Computed values

crystal  symmetry  case  functional  result
ZrW2MoN4  #10  uniaxial strain ε = -0.8% along [100]  SevenNet-0 (machine-learned potential)  volume 10.6 Å³/atom
TiBr2  #164  -  PBE+D3(BJ)  net moment 0.07 μB/atom